Computed values

formula & space group & method & elastic constant C$_{44}$ [GPa] \\
\hline
In$_{6}$ScBN$_{8}$ & P-42m, No. 111 & GFN1-xTB (tight binding) & 37.54 \\